r²SCAN predicts that Ba₃Co₂O₉ [R-3c, #167] has a free path beyond which half of the heat is carried at 300 K by the Boltzmann equation in r2SCAN of 21.9 nm and a share of the heat-carrying phonons' scattering that is by four-phonon collisions at 300 K by the Boltzmann equation in r2SCAN of 6.9 %.

r²SCAN predicts that A15 Nb₃Ga has a spin polarisation of the current, negative for the minority spin of 0.00 %, a lowest plasma frequency of any direction of 4.58 eV, a highest plasma frequency of any direction of 4.58 eV, a resistivity times mean free path of 7.6 10⁻¹⁶ Ω m², a resistivity times mean free path, along the best axis of 7.6 10⁻¹⁶ Ω m² and a resistivity times mean free path, along the worst axis of 7.6 10⁻¹⁶ Ω m².

r²SCAN+rVV10 predicts that the K₂GeSe₃ (110) surface [P-1, #2] has a surface energy of 0.22 J/m2.

Boltzmann equation in r²SCAN+rVV10 gives Cu2ZnSnTe3Se [Cm] (remark: without scattering by electrons) a ratio of the lattice thermal conductivity in r2SCAN with dispersion forces at 300 K in the best direction to that in the worst of 1.15, a lattice thermal conductivity in r2SCAN with dispersion forces at 300 K in the worst direction of 7.25 W/(m K) and a mean lattice thermal conductivity at 300 K by the Boltzmann equation in r2SCAN of 7.91 W/(m K).